Simulation summary

HSE06 run on Si, complex formed by substitutional nitrogen and substitutional tin (NSi–SnSi), charge 0, spin 1/2, about C3v symmetry, nucleus: Si with 1 N at 1.87 Å and 3 Si at 2.36 to 2.43 Å, 3.61 Å from the atom with the most spin, mean of 3 alike (remark: the isotropic part lacks core polarization) finished: eigenvalue of A(²⁹Si) closest to zero = 1.43 MHz, ²⁹Si principal hyperfine coupling constant (intermediate in magnitude) = 6.18 MHz, largest-magnitude principal component of A(²⁹Si) = 6.92 MHz